Computed values

With r2SCAN+rVV10//rev-vdW-DF2, we obtain for solid Mo(C8H12Ge)(CO)3 (C8H12Ge has SMILES [CH2-][Ge]([CH3])([CH3])[c]1cc[cH-]c1) (molecular solid, P-1, 4 f.u. per primitive cell) (remark: the same calculation in rev-vdW-DF2 missed its lab check on differences between like compounds) a static energy of sublimation ΔE_sub, phonons and molecular vibrations excluded of 106.2 kJ mol⁻¹ and a ΔH_sub(298 K) estimated as ΔE_static − 2RT of 101.2 kJ mol⁻¹. Calculations on the gas-phase reaction RhI2 → RhI + I with r2SCAN-D4//PBE0-D3(BJ) (remark: not checked against measurements; a ground state's spin is unsure; spin-orbit coupling is treated only roughly; the program warned about an electronic state) yield a bond dissociation enthalpy (BDE) at 298 K of 226.0 kJ mol⁻¹. With RPBE ΔSCF on r2SCAN+rVV10 geometries, we obtain for an F atom (bonded to Si of the surface) of reacted MoF6 (split into F4Mo (on Ni and Si) and 2 × F (on Si)) on bare NiSi(010), in the setting Pnma, whose b is the shortest axis (coverage 0.89 per nm²) (remark: not checked against measurements; the thin slab distorts; the surface is metastable, as it has a lower form; other products may be lower) a F 1s binding energy plus the adsorbate-free surface's work function minus the 1s binding energy of F bonded to Mo in gaseous MoF6 of -3.38 eV. Calculations on an O atom (bonded to 4 In; 3.69 Å from the defect) at interstitial H (charge -1; as a hydroxyl; nearest metals In at 2.8 Å, In at 2.8 Å, In at 2.9 Å, In at 3.0 Å and In at 3.1 Å) in amorphous In-Ga-Zn oxide (In:Ga:Zn = 2:1:1) with HSE06 on r2SCAN geometries (remark: such values missed their lab check; a learned potential made the glass; it may ionize in a larger cell; metals trap two of the electrons, and in HSE06 such forms are almost never as stable as charge +1; includes a lasting rearrangement of the glass) yield a ¹⁷O quadrupole coupling constant (C_Q) of -1.80 MHz. With transition-state theory on rev-vdW-DF2//r2SCAN+rVV10, we obtain for the reaction [C4H9S]* + HfCl4 → Cl* + [C4H9S]HfCl3 at a full inhibitor layer of butanethiol (bound by BuSH + OH* → C4H9S* + H2O; 3.3 per nm²) on a-HfO2 slab with 6.7 surface OH per nm² (surface cell area 1.19 nm², p = 10 Pa) (remark: not checked against measurements; from a constrained structure, not a true saddle; one patch of a glass that a learned potential made; the products lie above the transition state; with estimated vibrations) a log k (base 10, k in s⁻¹) for the surface reaction from the adsorbed state at 250 °C of 2.9. Calculations on the gas-phase dissociation SnOCl2⁻ → SnCl2 + O⁻ with ωB97M-V//ωB97X-D3(BJ) (remark: not checked against measurements) yield a 0 K dissociation energy of 3.79 eV. With r2SCAN, we obtain for MAX-phase Ti2GeC (at the r2SCAN equilibrium geometry) a Sharvin conductance per unit area through the (0001) plane of 0.481 ×10¹⁵ S/m², a Sharvin conductance per unit area through the (10-10) plane of 0.609 ×10¹⁵ S/m², a Sharvin conductance per unit area through the (11-20) plane of 0.613 ×10¹⁵ S/m² and a Sharvin conductance per unit area through the (10-11) plane of 0.619 ×10¹⁵ S/m². With r2SCAN-D4//ωB97X-D3(BJ), we obtain for the gas-phase dissociative electron attachment e⁻ + C5Me5H → C10H15 (SMILES [CH2]C1=C(C)C(C)C(C)=C1C) + H⁻ (parent molecule: pentamethylcyclopentadiene) (remark: not checked against measurements) a thermodynamic threshold (T = 0 K) of 2.66 eV.